When pyrite-type ruthenium disulphide (Pa-3) (cubic FeS2 (pyrite) type input geometry) is calculated with B3LYP, the theoretical band-gap energy is 2.20 eV. When RuS2 (Pa-3) is measured, the band gap is 1.4 eV. When Fe5Co4Pd (P4/m) (-0.8% uniaxial strain parallel to [110]) is calculated with EAM (force field), the strain energy is 0.235 meV per atom and the uniaxial stress σ (positive in tension) is -0.805 GPa.